Simulation summary

Task: estimate the r2SCAN+SOC result for a neutral Si vacancy in La2Cu3Si [P63/mmc] (36-atom cell, from the pure elements) (remark: doubtful: it includes the strain energy of another functional's geometry).
Answer: formation energy 2.7 eV

Q: What does PBEsol give for a (10-10)-oriented Be2Ru surface [#194] (11.2 Å film)?
A: The WF is 4.7 eV.

Q: What does HSE06 give for a (110)-oriented MgHfZrAg surface [#99] (8.9 Å film)?
A: The WF is 3.8 eV.

Task: estimate the r2SCAN+SOC result for Ti substituting for Sc (TiSc) (6-fold site) in Sc5InAl2 [#140] (1 in 20).
Answer: mean density of states in a window of roughly ±0.4 eV centred on EF 0.920 states/eV per atom

Task: estimate the HSEsol result for a (100)-oriented Fe2PtNi surface [#119] (7.3 Å film).
Answer: calculated bandgap 0.0 eV

Q: What does HSE06 give for a (11-20)-oriented MnFeNi2 surface [#160] (3.7 Å film)?
A: The calculated bandgap is 0.0 eV.

Task: estimate the HISS+SOC result for a (100)-oriented BaMgAuGa2 surface [#44] (4.5 Å film).
Answer: calculated bandgap 0.0 eV

Task: estimate the HSE06 result for the (010) surface of Bi2AsS2 [C2/m] (6.1 Å film).
Answer: E_vac − E_CBM 4.3 eV

Q: What does HSE06 give for a (010)-oriented MgSc6Cu5 surface [#65] (13.8 Å film)?
A: The mean density of states in a window of roughly ±0.2 eV centred on EF is 0.573 states/eV per atom.

Q: What does PET-MAD-S 1.6 (machine-learned potential) give for Cs2KIrF6 [#225]?
A: The frequency of the lowest Γ-point optical mode (negative values denote imaginary frequencies) is 67.26 cm-1.

Task: estimate the SCAN result for Ru4Al5Ge [#65] (remark: doubtful: it includes the strain energy of another functional's geometry).
Answer: formation energy -0.7 eV atom⁻¹

Q: What does AM05 give for a neutral Rb monovacancy (VRb) (site 3 of 3) in Rb3KCu2P2 [#6] (32-atom cell, from the pure elements) (remark: doubtful: it includes the strain energy of another functional's geometry)?
A: The formation energy is 0.9 eV.

Q: What does r2SCAN give for Sn substituting for In (6-fold site) in In3S4 [I41/amd] (1 in 12)?
A: The substitutional energy is 0.4 eV.

Task: estimate the r2SCAN+rVV10 result for a neutral O monovacancy (VO) in PbRu2O6 [#162] (27-atom cell, from the pure elements).
Answer: formation energy 3.0 eV

Task: estimate the rigid-ion Morse (force field) result for Si2GeO6 [#46].
Answer: volume per atom 13 Å3/atom

Task: estimate the HSE06 result for AlGaSb2O8 [Cm].
Answer: formation energy -1.8 eV atom⁻¹